Computed values

- a Si vacancy with added H near the interface of nitrided SiO2 on 4H-SiC(11-20), 2.2 Å into the 4H-SiC from interface 1: DFT-HSE06 (remark: one site in one model; the defect moves or rebonds away from this site; includes a wider rearrangement of the stack; not checked against measurements) binding energy of H (positive for bound) referenced to the H interstitial 6.8 Å deep in 4H-SiC, EF at midgap of 4H-SiC 3.30 eV